DFT results

According to HSE06 on r²SCAN geometries, an O atom (bonded to 3 Ga and 1 Zn; 3.96 Å from the defect) at interstitial H (charge -1; as a hydroxyl; nearest metals Zn at 2.3 Å, Ga at 2.3 Å, Ga at 2.4 Å, Ga at 2.7 Å and Ga at 3.0 Å) in amorphous oxide of Ga and Zn in the atomic ratio 5:1 (remark: such values missed their lab check; a learned potential made the glass; metals trap two of the electrons; includes a lasting rearrangement of the glass) has a C_Q(¹⁷O) of 2.94 MHz.
According to HSE06 on r²SCAN geometries, an O atom (bonded to 2 In and 2 Zn; 2.72 Å from the defect) at interstitial H (charge -1; as a hydroxyl; nearest metals Ga at 2.3 Å, Zn at 2.5 Å, In at 2.6 Å, In at 2.8 Å and Zn at 2.8 Å) in In-Ga-Zn oxide (amorphous, 3:1:2 metal atomic ratio) (remark: such values missed their lab check; a learned potential made the glass; it may ionize in a larger cell; metals trap two of the electrons, and in HSE06 such forms are almost never as stable as charge +1) has a C_Q(¹⁷O) of -2.35 MHz.
At the HSE06 on r²SCAN geometries level, an O atom (bonded to 4 Zn; 3.51 Å from the defect) at interstitial H (charge -1; as a hydroxyl; nearest metals Zn at 2.4 Å, Ga at 2.4 Å, Zn at 2.5 Å, Zn at 2.7 Å and Zn at 2.7 Å) in amorphous oxide of Ga and Zn in the atomic ratio 1:5 (remark: such values missed their lab check; a learned potential made the glass; metals trap two of the electrons, and in HSE06 such forms are almost never as stable as charge +1; includes a lasting rearrangement of the glass) shows a C_Q(¹⁷O) of -1.98 MHz.
At the r²SCAN level, an O atom (bonded to 1 In and 2 Zn; 3.37 Å from the defect) at an O vacancy holding two H (charge 0; as two H on metals; the missing O was bonded to 1 In and 2 Zn; nearest metals Zn at 1.9 Å, In at 2.1 Å, Zn at 2.1 Å, Zn at 2.8 Å and Zn at 3.0 Å) in In-Ga-Zn oxide (amorphous, 5:1:6 metal atomic ratio) (remark: such values missed their lab check; a learned potential made the glass; includes a lasting rearrangement of the glass) shows a C_Q(¹⁷O) of 4.18 MHz and a ηQ of 0.66.
According to LAK on r²SCAN geometries, an O atom (bonded to 4 Zn; 2.67 Å from the defect) at interstitial H (charge -1; as H on metal; nearest metals Zn at 1.7 Å, Zn at 1.7 Å, Zn at 1.9 Å, Zn at 3.1 Å and Zn at 3.2 Å) in amorphous In-Zn oxide (In:Zn = 1:5) (remark: such values missed their lab check; a learned potential made the glass; usually not the lowest form at this charge) has a C_Q(¹⁷O) of -2.09 MHz.
According to HSE06 on r²SCAN geometries, an O atom (bonded to 3 In and 1 Zn; 3.52 Å from the defect) at interstitial H (charge -1; as a hydroxyl; nearest metals In at 2.4 Å, In at 2.5 Å, In at 2.7 Å, In at 2.9 Å and Ga at 3.2 Å) in amorphous In-Ga-Zn oxide (In:Ga:Zn = 10:1:1) (remark: such values missed their lab check; a learned potential made the glass; it may ionize in a larger cell; metals trap two of the electrons, and in HSE06 such forms are almost never as stable as charge +1; includes a lasting rearrangement of the glass) has a C_Q(¹⁷O) of -3.68 MHz.
According to LAK on r²SCAN geometries, an O atom (bonded to 3 In, 1 Ga and 1 Zn; to 3 In and 1 Zn without the defect; 3.27 Å from the defect) at interstitial H (charge +1; as a hydroxyl; nearest metals Ga at 2.7 Å, In at 2.7 Å, In at 2.8 Å, In at 2.9 Å and In at 3.0 Å) in In-Ga-Zn oxide (amorphous, 4:1:1 metal atomic ratio) (remark: such values missed their lab check; a learned potential made the glass; includes a lasting rearrangement of the glass) has a C_Q(¹⁷O) of 2.91 MHz.
At the HSE06 on r²SCAN geometries level, an O atom (bonded to 2 In and 1 Ga; to 2 In and 2 Ga without the defect; 2.13 Å from the defect) at an O vacancy holding one H (charge +1; as H on metal; the missing O was bonded to 1 In, 1 Ga and 2 Zn; nearest metals Zn at 1.9 Å, Zn at 2.0 Å, Ga at 2.1 Å, In at 2.4 Å and In at 3.3 Å) in In-Ga-Zn oxide (amorphous, 2:3:1 metal atomic ratio) (remark: such values missed their lab check; a learned potential made the glass; the sign means little, as η is near 1) shows a C_Q(¹⁷O) of -4.07 MHz.
At the r²SCAN level, an O atom (bonded to 1 In and 2 Ga at 1.84 to 2.14 Å) in amorphous In-Ga-Zn oxide (In:Ga:Zn = 1:3:6) (defect-free, quenched sample 6) (remark: such values missed their lab check; a learned potential made the glass) shows a C_Q(¹⁷O) of 5.19 MHz and a ηQ of 0.29.
According to HSE06 on r²SCAN geometries, an O atom (bonded to 3 Ga; 2.39 Å from the defect) at an O vacancy holding one H (charge +1; as H on metal; the missing O was bonded to 4 Ga; nearest metals Ga at 1.9 Å, Ga at 2.1 Å, Ga at 2.5 Å, Ga at 2.7 Å and Ga at 3.0 Å) in amorphous oxide of In and Ga in the atomic ratio 1:5 (remark: such values missed their lab check; a learned potential made the glass; the structure isn't a minimum in HSE06; includes a lasting rearrangement of the glass) has a C_Q(¹⁷O) of 5.79 MHz.
At the r²SCAN level, an O atom (bonded to 1 In and 2 Zn; to 2 In and 2 Zn without the defect; 3.22 Å from the defect) at interstitial H (charge -1; as a hydroxyl; nearest metals Zn at 2.4 Å, Zn at 2.5 Å, In at 2.7 Å, In at 2.8 Å and In at 3.0 Å) in amorphous oxide of In and Zn in the atomic ratio 2:1 (remark: such values missed their lab check; a learned potential made the glass; metals trap two of the electrons, and in HSE06 such forms are almost never as stable as charge +1; includes a lasting rearrangement of the glass; the sign means little, as η is near 1) shows a C_Q(¹⁷O) of 1.72 MHz and a ηQ of 0.94.
According to r²SCAN, an O atom (bonded to 1 Ga and 2 Zn; 3.09 Å from the defect) at interstitial H (charge -1; as H on metal; nearest metals Zn at 1.6 Å, Zn at 1.7 Å, Ga at 3.0 Å, Ga at 3.1 Å and Zn at 3.6 Å) in In-Ga-Zn oxide (amorphous, 1:1:4 metal atomic ratio) (remark: such values missed their lab check; a learned potential made the glass; usually not the lowest form at this charge) has a C_Q(¹⁷O) of 4.48 MHz and a ηQ of 0.20.
At the r²SCAN level, an O atom (bonded to 4 In; 3.86 Å from the defect) at an O vacancy (charge 0; the missing O was bonded to 2 In and 1 Ga; nearest metals In at 1.9 Å, In at 2.1 Å, Ga at 2.2 Å, In at 3.6 Å and In at 3.6 Å) in amorphous In-Ga oxide (In:Ga = 2:1) (remark: such values missed their lab check; a learned potential made the glass; it may ionize in a larger cell; the sign means little, as η is near 1) shows a C_Q(¹⁷O) of -1.65 MHz and a ηQ of 0.96.
According to r²SCAN, an O atom (bonded to 3 In and 1 Zn; 2.84 Å from the defect) at an O vacancy holding one H (charge +1; as H on metal; the missing O was bonded to 1 In, 1 Ga and 1 Zn; nearest metals Ga at 1.7 Å, Zn at 1.8 Å, In at 2.3 Å, Zn at 3.4 Å and In at 3.5 Å) in amorphous In-Ga-Zn oxide (In:Ga:Zn = 5:1:3) (remark: such values missed their lab check; a learned potential made the glass; the sign means little, as η is near 1) has a C_Q(¹⁷O) of -2.18 MHz and a ηQ of 0.93.
According to HSE06 on r²SCAN geometries, an O atom (bonded to 1 In and 2 Ga; 3.45 Å from the defect) at interstitial H (charge -1; as a hydroxyl; nearest metals Ga at 2.4 Å, Ga at 2.5 Å, Ga at 2.6 Å, Ga at 2.6 Å and In at 2.8 Å) in amorphous oxide of In and Ga in the atomic ratio 1:2 (remark: such values missed their lab check; a learned potential made the glass; metals trap two of the electrons, and in HSE06 such forms are almost never as stable as charge +1; includes a lasting rearrangement of the glass) has a C_Q(¹⁷O) of 4.80 MHz.
At the LAK on r²SCAN geometries level, an O atom (bonded to 3 Ga; to 1 In and 3 Ga without the defect; 1.82 Å from the defect) at an O vacancy (charge +2; the missing O was bonded to 2 In and 2 Ga; nearest metals Ga at 2.0 Å, Ga at 2.1 Å, In at 2.4 Å, In at 2.5 Å and Ga at 3.2 Å) in amorphous oxide of In and Ga in the atomic ratio 1:1 (remark: such values missed their lab check; a learned potential made the glass) shows a C_Q(¹⁷O) of -4.83 MHz.